Mn7CuSi13 [Cc], gap: own, wavelength: 2000, thickness: 500 | r2SCAN with independent particles and r2SCAN's gap, at long wavelengths | index of refraction n(λ → ∞) at the independent-particle level 5.06 | independent-particle birefringence Δn in the long-wavelength limit 0.370
YInP2 [P3m1], gap: HSE06, wavelength: 589, thickness: 500 | r2SCAN+rVV10 with independent particles and HSE06's gap, at long wavelengths | index of refraction n(λ → ∞) at the independent-particle level 3.37 | independent-particle birefringence Δn in the long-wavelength limit 0.023
NaSbBr2F2 [P-1], gap: HSE06, wavelength: 589, thickness: 500 | r2SCAN with independent particles and HSE06's gap, at long wavelengths | index of refraction n(λ → ∞) at the independent-particle level 1.96 | independent-particle birefringence Δn in the long-wavelength limit 0.421
Bi2ICl [C2/m], gap: HSE06, wavelength: 589, thickness: 500 | r2SCAN+rVV10 with independent particles and HSE06's gap, at long wavelengths | index of refraction n(λ → ∞) at the independent-particle level 2.99 | independent-particle birefringence Δn in the long-wavelength limit 0.252
Na3TlF6 [R3], gap: HSE06, wavelength: 589, thickness: 500 | r2SCAN+rVV10 with independent particles and HSE06's gap, at long wavelengths | index of refraction n(λ → ∞) at the independent-particle level 1.45 | independent-particle birefringence Δn in the long-wavelength limit 0.007
ordered Ga0.5Al0.5Se [R3m], gap: HSE06, wavelength: 589, thickness: 500 | r2SCAN with independent particles and HSE06's gap, at long wavelengths | index of refraction n(λ → ∞) at the independent-particle level 2.60 | independent-particle birefringence Δn in the long-wavelength limit 0.075
Cs2Sn2BrCl5 [P21/c], gap: HSE06, wavelength: 589, thickness: 500 | r2SCAN+rVV10 with independent particles and HSE06's gap, at long wavelengths | index of refraction n(λ → ∞) at the independent-particle level 1.93 | independent-particle birefringence Δn in the long-wavelength limit 0.194
ordered In0.5Ga1.5Se3 [P1], gap: HSE06, wavelength: 1550, thickness: 500 | r2SCAN with independent particles and HSE06's gap, at long wavelengths | index of refraction n(λ → ∞) at the independent-particle level 2.61 | independent-particle birefringence Δn in the long-wavelength limit 0.021
RbTi2N3 [P-3m1], gap: HSE06, wavelength: 589, thickness: 500 | r2SCAN with independent particles and HSE06's gap, at long wavelengths | index of refraction n(λ → ∞) at the independent-particle level 2.96 | independent-particle birefringence Δn in the long-wavelength limit 0.538
LaAgCdP2 [P3m1], gap: HSE06, wavelength: 589, thickness: 500 | r2SCAN+rVV10 with independent particles and HSE06's gap, at long wavelengths | index of refraction n(λ → ∞) at the independent-particle level 3.57 | independent-particle birefringence Δn in the long-wavelength limit 0.040
K2CuP [Cmcm], gap: own, wavelength: 589, thickness: 500 | r2SCAN+rVV10 with independent particles and r2SCAN+rVV10's gap, at long wavelengths | index of refraction n(λ → ∞) at the independent-particle level 2.59 | independent-particle birefringence Δn in the long-wavelength limit 0.496
sodium orthotantalate (Na3TaO4) [C2/m], gap: HSE06, wavelength: 589, thickness: 500 | r2SCAN with independent particles and HSE06's gap, at long wavelengths | index of refraction n(λ → ∞) at the independent-particle level 1.69 | independent-particle birefringence Δn in the long-wavelength limit 0.014